crystal, space group, system, functional, remark, result, observed
orthorhombic In2TeS, Ima2, +1% strain applied along the [100] axis, r2SCAN meta-GGA, -, a-axis length 6.920 Å; unit cell dimension b 8.348 Å; cell length c 8.305 Å; ρ 5.390 g/cc; average nearest-neighbour interatomic distance 2.822 Å; min. S–1NN distance 2.501 Å, -
Pb2TiNbO6, P4/mmm, -, MACE-MPA-0 (machine-learned potential), without LO-TO splitting, highest-frequency Γ mode without LO–TO splitting 455 cm-1, -
rhombohedral ZnSiO3, R32, -, rigid-ion Morse (force field), -, elastic stiffness coefficient c44 44.01 GPa; Poisson's ratio νH in the Hill approximation 0.349; longitudinal wave speed cL in a polycrystal 7.778 km/s; S-wave velocity of the polycrystalline material 3.741 km/s; Debye temperature from elastic constants 603.1 K, -
TiBr2, -, "2D form, uniaxial strain of +2.4% parallel to the shortest primitive vector, no Poisson relaxation", HSE06 hybrid DFT, -, ionization potential (IP) 4.9 eV, -
hexagonal HgAl5, P-6m2, -, DFT (PBEsol), -, formation energy 0.1 eV atom⁻¹, -
tetragonal Ni5Zn2B2As, P4/mbm, -, DFT (PBE), -, formation energy -0.2 eV atom⁻¹, -
orthorhombic MgCdF4, Cmmm, -, DFT (PBEsol), -, maximum distance from Cd to its first-shell neighbors 2.233 Å, -
h-ScN, -, -, DFT (PBE), -, formation energy -1.8 eV atom⁻¹, "ScN (Fm-3m): formation enthalpy -75 kcal/mol, or -1.63 eV/atom (298 K)"
V3Cr3Ga2, Pmm2, -, DFT (PBE), -, calculated electronic band gap 0.0 eV, -
NiAs-type SnCu, -, under 6 GPa pressure, DFT (PBEsol), -, a-axis length 4.040 Å; cell length c 4.895 Å; ρ 8.747 g/cc; average nearest-neighbour interatomic distance 2.541 Å; min. Sn–1NN distance 2.634 Å; maximum distance from Sn to its first-shell neighbors 2.634 Å, "SnCu (NiAs type, P63/mmc) at ambient pressure: a = 4.198, c = 5.096 Å"
SiCN2H5BrCl2, Pmm2, at 1 GPa, rev-vdW-DF2, -, hole effective mass mh* harmonically averaged over directions 0.206 m₀, -
CdI2, -, 2D form, vdW-DF2, -, "calculated direct gap Eg,dir 2.361 eV", -
monoclinic NaBiTi2O6, C2/m, "(100) biaxial strain, ε = +2%", DFT (PBE), doubtful, hole effective mass mh* harmonically averaged over directions 1.161 m₀, -
zinc-blende SiGe, F-43m, +1.12% [110]/[001] shear strain, GW (G₀W₀@PBE), -, "calculated direct gap Eg,dir 2.510 eV", -
monoclinic ZrSnS4, P2/m, under 4 GPa pressure, DFT-LDA, -, calculated electronic band gap 0.0 eV, -
orthorhombic ZrSi2O6, C222, using the GeSi2O6 cell parameters, DFT (PBE), -, me* 0.79 m₀, -